Crystal & Symmetry & System & Functional & Remark & Defect formation energy [eV] \\
\hline
tetragonal Sr2Au4AgSn3 & P-4m2 & neutral antisite gold on the tin sublattice (4-fold site), pure-element reservoirs, 30-atom supercell & DFT-PBEsol & - & 0.9 \\
MnRuCoSn & F-43m & neutral Co-on-Ru antisite, 32-atom cell, from the pure elements & DFT-r2SCAN & - & -0.1 \\
rhombohedral Ti5Al2CN2 & R-3m & neutral missing titanium atom (next to 3 N), pure-element reservoirs, 40-atom supercell & DFT-r2SCAN & - & 3.4 \\
monoclinic Mg2CdO3 & Cc & neutral missing oxygen atom (site 1 of 3), pure-element reservoirs, 36-atom supercell & DFT-PBEsol & - & 3.6 \\
La2IrAgZn & P-1 & neutral Zn-on-La antisite (3-fold site), 30-atom cell, from the pure elements & BEEF-vdW & doubtful: it includes the strain energy of another functional's geometry & 1.1 \\
BaPdI4O12 & P1 & neutral O vacancy (site 9 of 12), 36-atom cell, from the pure elements & vdW-DF-cx & doubtful: it includes the strain energy of another functional's geometry & 1.0 \\
trigonal Ta2MoCo9 & P-3m1 & neutral missing cobalt atom (next to 8 Co, 1 Mo and 3 Ta), pure-element reservoirs, 36-atom supercell & DFT-r2SCAN & - & 1.9 \\
triclinic Mo2RuTe4 & P1 & neutral missing ruthenium atom (site 2 of 2), pure-element reservoirs, 28-atom supercell & DFT-r2SCAN & - & 2.4 \\
trigonal ZrTaS2Te2 & P3m1 & neutral antisite tantalum on the zirconium sublattice, pure-element reservoirs, 24-atom supercell & r2SCAN+D3(BJ) & - & 1.9 \\
tetragonal TiMo8 & I4/mmm & neutral antisite titanium on the molybdenum sublattice (next to 6 Mo and 2 Ti), 27-atom host supercell, Ti-rich regime & GAM & doubtful: it includes the strain energy of another functional's geometry & -0.2 \\
tetragonal Rh14CuAl & P4/mmm & neutral missing rhodium atom (site 3 of 5), pure-element reservoirs, 32-atom supercell & DFT-PBEsol & - & 1.9 \\
orthorhombic In3AlN4 & Pmn21 & neutral missing nitrogen atom (site 1 of 4), pure-element reservoirs, 32-atom supercell & DFT-PBEsol & - & 1.4 \\
orthorhombic MgZn2O3 & Pmn21 & neutral antisite zinc on the magnesium sublattice, pure-element reservoirs, 48-atom supercell & DFT (LDA) & doubtful: it includes the strain energy of another functional's geometry & 2.1 \\
Si6C5Ge & Pm & neutral C vacancy (site 3 of 5), 24-atom cell, from the pure elements & DFT-r2SCAN & - & 3.6 \\
hexagonal VW5N6 & P-6m2 & neutral missing tungsten atom (site 3 of 3), pure-element reservoirs, 48-atom supercell & MACE-MPA-0 (machine-learned potential) & - & 0.1 \\
rhombohedral Ba4SSe3 & R-3m & neutral missing barium atom (next to 3 S and 3 Se), pure-element reservoirs, 32-atom supercell & PET-OMat-S (machine-learned potential) & - & 6.3 \\
Li2MgGeS4 & I-4 & neutral S-on-Ge antisite, 32-atom cell, from the pure elements & DFT-r2SCAN & - & 4.1 \\
monoclinic Sc2BiSbTe6 & Cm & neutral missing tellurium atom (site 4 of 6), pure-element reservoirs, 30-atom supercell & MACE-MPA-0 (machine-learned potential) & doubtful: it includes the strain energy of another functional's geometry & 2.4 \\
monoclinic Cd5ZnS3Te3 & Cm & neutral interstitial cadmium, pure-element reservoirs, 36-atom supercell & DFT-HSE06 & doubtful: it includes the strain energy of another functional's geometry & 2.4 \\
keatite (silica) & P43212 & neutral missing silicon atom (site 2 of 2), 36-atom host supercell, Si-rich regime & vdW-DF-C09 & doubtful: it includes the strain energy of another functional's geometry & 15.9 \\
tetragonal RbNaTa2O6 & P4/mmm & neutral interstitial hydrogen, pure-element reservoirs, 30-atom supercell & DFT-r2SCAN & - & 1.1 \\
orthorhombic GaAl7N8 & Amm2 & neutral missing nitrogen atom (site 1 of 6), pure-element reservoirs, 48-atom supercell & DFT-HSE06 & doubtful: it includes the strain energy of another functional's geometry & 4.8 \\
tetragonal HfZrGe2As2 & P4mm & neutral antisite hafnium on the zirconium sublattice, pure-element reservoirs, 24-atom supercell & SevenNet-l3i5 (machine-learned potential) & - & 0.2 \\
monoclinic NaScAs2O7 & C2 & neutral missing oxygen atom (site 1 of 4), pure-element reservoirs, 33-atom supercell & DFT-PBEsol & - & 2.8 \\
monoclinic In2GaAl3Sb6 & Pm & neutral missing antimony atom (site 5 of 6), pure-element reservoirs, 24-atom supercell & r2SCAN+rVV10 & doubtful: it includes the strain energy of another functional's geometry & 3.0 \\
AlNbO4 & F-43m & neutral Nb vacancy, 24-atom cell, from the pure elements & DFT-HSE06 & doubtful: it includes the strain energy of another functional's geometry & 19.7 \\
trigonal In5AlN6 & P3m1 & neutral antisite aluminum on the indium sublattice (site 4 of 5), pure-element reservoirs, 36-atom supercell & DFT (LDA) & doubtful: it includes the strain energy of another functional's geometry & -2.7 \\
Mg2Rh5NiB2 & P4/mbm & neutral Mg-on-Ni antisite, 40-atom cell, from the pure elements & DFT-PBEsol & - & -1.2 \\
tetragonal Au4Al3 & I4/mmm & neutral interstitial carbon, pure-element reservoirs, 35-atom supercell & DFT-r2SCAN & - & 2.0 \\
monoclinic ScIn6GaN8 & C2/m & neutral missing indium atom (site 2 of 3), pure-element reservoirs, 32-atom supercell & r2SCAN+rVV10 & - & 5.0 \\
monoclinic ditungsten trinitride & Cm & neutral interstitial tungsten, 30-atom host supercell, W-rich regime & DFT-PBEsol & - & 1.6 \\
orthorhombic In7P3As3Sb & Imm2 & neutral missing indium atom (site 5 of 7), pure-element reservoirs, 28-atom supercell & r2SCAN+D3(BJ) & - & 4.4 \\